We ran hybrid DFT (HSE06) on BaH2 (Pnma) and found that its theoretical band gap is 3.84 eV.